Simulation summary

crystal; space group; method; result; experimental value
CsCl-type CdGd; -; GGA-PBEsol; "calculated density 8.743 g/cm^3; mean NN distance 3.216 angstrom; lattice parameter a 3.714 angstrom; mean distance between the gadolinium site and the 8 closest atoms 3.216 angstrom"; a = 3.748 Å (CsCl type, 298 K)
Bi3Ca2Mg4P; Cm; HSE06@PBE; calculated min. direct gap 1.067 eV; -